DFT results

[rev-vdW-DF2] reaction SiN(CH3)2* + H* → HN(CH3)2* + Si* on Si-terminated tetragonal MoSi2(112) (remark: the saddle is only one stage's, and another may be higher; DFT didn't follow the whole path): transition-state N–Si bond length for the bond being broken = 1.84 Å, N-H separation at the saddle point for the nascent bond = 1.40 Å, abs(ν_imag) at the TS, rigid slab = 1263 cm-1, Bader charge on the adsorbate in the transition state (net) = 0.03 e, ZPE correction to Ea,fwd = -0.05 eV